Compound  Symmetry  Method  V/N [Å³/atom]
Ag₂Rb₂SeS  Amm2, orthorhombic  r²SCAN+rVV10  30
cesium calcium hydride (CsCaH₃)  P6₃/mmc, hexagonal  r2SCAN meta-GGA  24